First-principles data

- O-covered Mo(110) (0.50 ML, threefold sites, 2×1), surface Mo atom (bonded to O and 10 Mo, and to O of the adsorbate; 1.1 Å below the adsorbate-free surface's top heavy atom; one of 2 alike) beside intact adsorbed MoO2Cl2, coverage 0.89 per nm²: r2SCAN ΔSCF on r2SCAN+rVV10 geometries (remark: its lab check passed, but had no case like this; partly dissociated, with a bond stretched by over 18%) core-level Mo 3d5/2 binding energy (from the Fermi level, calibrated to one measured line) 228.20 eV, core-level Mo 3d5/2 binding-energy shift (relative to the substrate's own line) 0.30 eV, initial-state part of the Mo 3d5/2 shift (relative to the substrate's own line) 0.45 eV, final-state (screening) part of the Mo 3d5/2 shift (relative to the substrate's own line) -0.15 eV